Simulation summary

Within hybrid DFT (HSE06), BiSb3Si6S18 [P3] is found to have an enthalpy of formation of -0.45 eV/atom.
Te substituting for W in WAlO4 [Cmmm] (1 in 4) was studied in DFT (r2SCAN), where its unit-cell edge length a equals 6.358 angstrom, its b equals 6.563 angstrom, its lattice parameter c equals 2.943 angstrom, its average distance from the dopant site to its 6 nearest neighbors equals 2.061 angstrom and its relative change in volume per atom equals 2.990 %.
Within rMS-RPBEl, Tl incorporated on the Al sublattice in V4MoAl [P4/mmm] (1 in 4) is found to have a density of states within about 0.4 eV of the Fermi energy of 0.950 states/eV per atom.
the IrCoCuAl(110) surface [F-43m] (6.2 Å film) was studied in vdW-DF (remark: doubtful: it includes the strain energy of another functional's geometry), where its γ_surf equals 1.86 J m-2.